Calculated properties

Within r²SCAN+rVV10, the (001) surface plane of orthorhombic CsAlBr4 (cesium aluminum bromide) (Pnma) (remark: about 0.9 eV less on a face of like energy; the crystal distorts in a learned potential) is found to have a depth of the conduction band minimum below the vacuum level in semilocal DFT of 2.56 eV and an ionisation energy I at the semilocal level of 7.60 eV. The (110) surface plane of monoclinic Al2Cu2STe3 (C2) was studied in r²SCAN+rVV10 (remark: from the mean of two faces 0.4 eV apart), where its depth of the conduction band minimum below the vacuum level in semilocal DFT equals 3.70 eV and its ionisation energy I at the semilocal level equals 5.11 eV. The (0001) surface plane of trigonal ZnRe2O8 (zinc perrhenate) (P-3m1) was studied in r²SCAN+rVV10, where its depth of the conduction band minimum below the vacuum level in semilocal DFT equals 4.86 eV and its ionisation energy I at the semilocal level equals 9.22 eV. The (001) surface plane of monoclinic BrCrHoO4 (C2/m) was studied in r²SCAN+rVV10 (remark: 4f levels left out), where its depth of the conduction band minimum below the vacuum level in semilocal DFT equals 6.16 eV and its ionisation energy I at the semilocal level equals 6.74 eV. Within r²SCAN+rVV10, the (112) surface plane of triclinic Na4FeO4 (sodium ferrate(IV)) (P-1) (remark: about 1.1 eV less on a face of like energy) is found to have a depth of the conduction band minimum below the vacuum level in semilocal DFT of 2.85 eV and an ionisation energy I at the semilocal level of 4.00 eV. The (100) surface plane of xenotime-type lutetium(III) phosphate was studied in r²SCAN+rVV10, where its depth of the conduction band minimum below the vacuum level in semilocal DFT equals 1.30 eV and its ionisation energy I at the semilocal level equals 8.17 eV. The (001) surface plane of monoclinic BiS2 (bismuth disulfide) (C2/m) was studied in r²SCAN+rVV10, where its depth of the conduction band minimum below the vacuum level in semilocal DFT equals 3.89 eV and its ionisation energy I at the semilocal level equals 5.21 eV. The (100) surface plane of orthorhombic Cd2HgS2Se (Cmc2_1) was studied in r²SCAN+rVV10, where its depth of the conduction band minimum below the vacuum level in semilocal DFT equals 5.21 eV and its ionisation energy I at the semilocal level equals 6.02 eV. The (001) surface of CuTaO3 (C2/m) was studied in r²SCAN+rVV10 (remark: about 0.5 eV more on a face of like energy; a learned potential puts a cut that couldn't be used 0.13 J/m² lower), where its depth of the conduction band minimum below the vacuum level in semilocal DFT equals 3.72 eV and its ionisation energy I at the semilocal level equals 5.53 eV. Within DFT (r2SCAN), the (010) surface of wolframite-type ScTaO4 (P2/c) is found to have a depth of the conduction band minimum below the vacuum level in semilocal DFT of 2.71 eV and an ionisation energy I at the semilocal level of 7.36 eV. Within r²SCAN+rVV10, the (110) surface plane of lithiowodginite (LiO8Ta3) (remark: edges about 1.3 eV higher on a face of like energy) is found to have a depth of the conduction band minimum below the vacuum level in semilocal DFT of 5.42 eV and an ionisation energy I at the semilocal level of 9.35 eV. Within DFT (r2SCAN), the (110) surface plane of tetragonal MgGeAs2 (magnesium germanium diarsenide) (I-42d) is found to have a depth of the conduction band minimum below the vacuum level in semilocal DFT of 3.99 eV and an ionisation energy I at the semilocal level of 5.21 eV. The (10-1) surface plane of monoclinic BK2NaP2 (C2/m) was studied in r²SCAN+rVV10 (remark: about 0.6 eV less on a face of like energy), where its depth of the conduction band minimum below the vacuum level in semilocal DFT equals 1.16 eV and its ionisation energy I at the semilocal level equals 3.31 eV. The (121) surface plane of orthorhombic samarium orthochromite was studied in DFT (r2SCAN) (remark: 4f levels left out), where its depth of the conduction band minimum below the vacuum level in semilocal DFT equals 2.86 eV and its ionisation energy I at the semilocal level equals 5.36 eV. Within r²SCAN+rVV10, the (112) surface plane of orthorhombic MgSeO4 (magnesium selenate) (Cmcm) (remark: about 0.3 eV less on a face of like energy) is found to have a depth of the conduction band minimum below the vacuum level in semilocal DFT of 5.03 eV and an ionisation energy I at the semilocal level of 8.61 eV. Within r²SCAN+rVV10, the (010) surface plane of monoclinic AgInW2O8 (silver indium tungsten oxide) (P2/c) is found to have a depth of the conduction band minimum below the vacuum level in semilocal DFT of 3.94 eV and an ionisation energy I at the semilocal level of 6.25 eV. The (01-12) surface plane of rhombohedral O6Pb2SbTm (R-3) was studied in DFT (r2SCAN) (remark: 4f levels left out), where its depth of the conduction band minimum below the vacuum level in semilocal DFT equals 2.00 eV and its ionisation energy I at the semilocal level equals 5.37 eV. Within r²SCAN+rVV10, the (0001) surface of layered LiRhO2 (R-3m) is found to have a depth of the conduction band minimum below the vacuum level in semilocal DFT of 0.91 eV and an ionisation energy I at the semilocal level of 2.76 eV. Within DFT (r2SCAN), the (013) surface plane of orthorhombic BaCoNd2O5 (Immm) (remark: from the mean of two faces 0.4 eV apart; about 0.4 eV less on a face of like energy; 4f levels left out) is found to have a depth of the conduction band minimum below the vacuum level in semilocal DFT of 2.01 eV and an ionisation energy I at the semilocal level of 3.32 eV. Within r²SCAN+rVV10, the (010) surface plane of orthorhombic La2Ti2O7 (lanthanum dititanate) (Cmc2_1) is found to have a depth of the conduction band minimum below the vacuum level in semilocal DFT of 3.61 eV and an ionisation energy I at the semilocal level of 6.85 eV. The (010) surface plane of monoclinic Ca3Hf4O12Sr (Pm) was studied in r²SCAN+rVV10 (remark: from the mean of two faces 1.8 eV apart), where its depth of the conduction band minimum below the vacuum level in semilocal DFT equals 0.50 eV and its ionisation energy I at the semilocal level equals 5.47 eV. Within r²SCAN+rVV10, the (010) surface plane of monoclinic Cd3SeTe2 (Cc) is found to have a depth of the conduction band minimum below the vacuum level in semilocal DFT of 4.59 eV and an ionisation energy I at the semilocal level of 5.64 eV. Within DFT (r2SCAN), the (001) surface plane of monoclinic BaGeO3 (barium metagermanate) (P2_1/c) is found to have a depth of the conduction band minimum below the vacuum level in semilocal DFT of 2.35 eV and an ionisation energy I at the semilocal level of 6.51 eV. The (100) surface plane of tetragonal O4TaV (I4_1md) was studied in r²SCAN+rVV10, where its depth of the conduction band minimum below the vacuum level in semilocal DFT equals 4.96 eV and its ionisation energy I at the semilocal level equals 5.41 eV.